DFT results

- a-InGaZnO4 (6.9 OH/nm²), surface Ga atom (bonded to 4 O, and to N of the adsorbate; 1.0 Å below the adsorbate-free surface's top heavy atom) beside intact adsorbed SiH3(NMe2), adsorbed at an areal density of 0.86/nm²: r2SCAN ΔSCF on r2SCAN+rVV10 geometries (remark: its lab check passed, but had no case like this; one small patch, and a learned potential made the glass; the surface is metastable, as it has a lower form; partly dissociated, with a bond stretched by over 18%) core-level Ga 2p3/2 binding-energy shift (relative to the substrate's own line) 0.20 eV, initial-state part of the Ga 2p3/2 shift (relative to the substrate's own line) -0.09 eV, final-state (screening) part of the Ga 2p3/2 shift (relative to the substrate's own line) 0.29 eV